Computed values

* GaAu$_2$Y$_3$Mg$_3$(10$\bar{1}$0) surface (space group P$\bar{6}$2m, #189), 19.7 Å film: r2SCAN+SOC vacuum work function 3.31 eV
* AlPdIrZr(110) surface (space group F$\bar{4}$3m, #216), 9.0 Å film: r2SCAN meta-GGA average distance from each atom to its closest neighbor 2.654 Å, vertical distance between the film's topmost and bottommost nuclei 6.953 Å, minimum interatomic distance 2.556 Å
* cubic TiSrO$_3$ (space group Pm$\bar{3}$m, #221), tellurium substituting for titanium, 1 in 7: HSE06 hybrid DFT computed gap between the highest occupied and lowest unoccupied levels 1.867 eV
* Hf$_3$S$_4$Te$_2$ (space group C2/m, #12): rev-vdW-DF2 (remark: doubtful: the average over energy may be far from the value at the Fermi level itself, and can even change the other way) near-Fermi-level density of states (DOS, window half-width ≈ 0.4 eV) 0.177 states/eV per atom
* In$_2$BNP$_2$ (space group P3m1, #156), neutral nitrogen-on-phosphorus antisite defect (4-fold site), 24-atom cell: r2SCAN meta-GGA near-Fermi-level density of states (DOS, window half-width ≈ 0.4 eV) 0.065 states/eV per atom
* Hf$_5$C$_4$N(010) surface (space group Immm, #71), 9.2 Å film: r2SCAN+SOC (remark: doubtful: it includes the strain energy of another functional's geometry) surface energy 1.85 J m-2
* Sn$_4$AuPd$_2$(10$\bar{1}$1) surface (space group R$\bar{3}$m, #166), 11.2 Å film: HSE06 hybrid DFT near-Fermi-level density of states (DOS, window half-width ≈ 0.2 eV) 0.263 states/eV per atom
* ZrSn4S2Se8 (space group Cm), sheet, 2 layers: r2SCAN-L ionization potential 6.01 eV
* Ga$_6$InAs$_7$ (space group Imm2, #44): r2SCAN meta-GGA computed largest energy gap near the Fermi level 0.695 eV, computed gap between the highest occupied and lowest unoccupied levels 0.695 eV
* Pd$_3$Ca$_2$Sb$_2$(100) surface (space group C2/m, #12), 9.9 Å film: r2SCAN+SOC (remark: doubtful: it includes the strain energy of another functional's geometry) surface energy 0.77 J m-2
* ordered Sn$_{0.125}$Ge$_{0.75}$Si$_{0.125}$ (space group I$\bar{4}$, #82), carbon substituting for germanium (site 3 of 3), 1 in 24: r2SCAN meta-GGA computed gap between the highest occupied and lowest unoccupied levels 0.183 eV
* HfBaAs$_2$(11$\bar{2}$0) surface (space group R$\bar{3}$m, #166), 8.0 Å film: r2SCAN+SOC ionization potential 3.47 eV
* Zn$_3$Ni$_2$Sr (space group Cmcm, #63): r2SCAN meta-GGA cell volume per atom 16.9 Å³ per atom
* CuCrGeS4 (space group C2/m), neutral Ge vacancy, 28-atom cell: r2SCAN meta-GGA (remark: doubtful: the moment doesn't fit the electron count, so bands are partly filled on this k-mesh) net spin magnetization integrated over the cell 0.694 μB, highest spin magnetic moment among all atomic sites 2.563 μB
* CuCdGaS3 (space group Cm), P substituting for S (next to 2 Cd, 1 Cu and 1 Ga), 1 in 18: DFT (PBEsol) energy of substitution 1.53 eV
* MgPdF6 (space group R-3), (10-10) surface, 4.3 Å film: HISS computed smallest direct gap 1.853 eV
* Au$_2$CaBaAs$_2$ (space group P$\bar{3}$m1, #164): DFT (PBEsol) (remark: without LO-TO splitting) highest Γ-point phonon frequency 188 1/cm
* IrGa2 (space group P-62m), (10-10) surface, 18.4 Å film: HISS (remark: doubtful: it includes the strain energy of another functional's geometry) surface energy 1.59 J m-2
* InAg$_3$Ca (space group I4mm, #107): HSE06 hybrid DFT near-Fermi-level density of states (DOS, window half-width ≈ 0.2 eV) 0.353 states/eV per atom
* Sn$_5$Pd$_2$Mg$_4$ (space group P2/m, #10), neutral magnesium interstitial, 33-atom cell, from the pure elements: PET-OMat-S (machine-learned potential) E$_f$ 0.88 eV
* AlGa$_2$Hf$_2$ (space group P4/mbm, #127), titanium substituting for hafnium, 1 in 16: MS-PBEl (remark: doubtful: it includes the strain energy of another functional's geometry) energy of substitution 0.24 eV
* PtVZr$_2$ (space group P4/mmm, #123), neutral missing platinum atom, 32-atom cell: r2SCAN meta-GGA average nearest-neighbor outward relaxation at the defect site -0.077 Å, max. displacement of host atoms 0.077 Å
* ordered HfSe$_{1.5}$Te$_{0.5}$ (space group Cm, #8), neutral missing hafnium atom (next to 6 Se), 36-atom cell, from the pure elements: r2SCAN+rVV10 (remark: doubtful: it includes the strain energy of another functional's geometry) E$_f$ 6.86 eV
* NiPt$_6$Mn$_2$ (space group Fmmm, #69): DFT (PBEsol) (remark: not the ground state) a-axis lattice constant 3.862 Å, cell parameter along the b axis 11.27 Å, c-axis lattice parameter 11.58 Å, crystallographic density D$_x$ 17.64 g/cm3, average distance from each atom to its closest neighbor 2.604 Å, minimum interatomic distance 2.583 Å
* AlCu$_3$Ni$_4$(100) surface (space group I4/mmm, #139), 5.4 Å film: N12 (remark: doubtful: it includes the strain energy of another functional's geometry) surface energy 2.06 J m-2
* RuW$_5$Ta$_6$ (space group Immm, #71): r2SCAN meta-GGA a-axis lattice constant 4.549 Å, cell parameter along the b axis 6.429 Å, c-axis lattice parameter 13.62 Å, crystallographic density D$_x$ 17.55 g/cm3, average distance from each atom to its closest neighbor 2.777 Å, minimum interatomic distance 2.773 Å
* ScTi3In3 (space group P63/m): SG4 near-Fermi-level density of states (DOS, window half-width ≈ 0.4 eV) 1.045 states/eV per atom
* CdI2-type ZrTe$_2$, lead substituting for zirconium, 1 in 9: optB88-vdW (remark: doubtful: it includes the strain energy of another functional's geometry) energy of substitution 2.95 eV
* ZrTa3Al2C2 (space group P3m1): HSE06 hybrid DFT near-Fermi-level density of states (DOS, window half-width ≈ 0.4 eV) 0.265 states/eV per atom
* Mo$_2$W$_3$S$_5$Se$_5$ (space group Cm, #8): r2SCAN+D3(BJ) (remark: doubtful) CBM effective mass 0.63 m0
* Sn$_2$AlPt$_9$ (space group P4/mmm, #123): r2SCAN meta-GGA a-axis lattice constant 3.981 Å, c-axis lattice parameter 11.95 Å
* Ir$_2$Mg(10$\bar{1}$0) surface (space group P6$_3$/mmc, #194), 13.4 Å film: r2SCAN+SOC (remark: doubtful: it includes the strain energy of another functional's geometry) surface energy 2.00 J m-2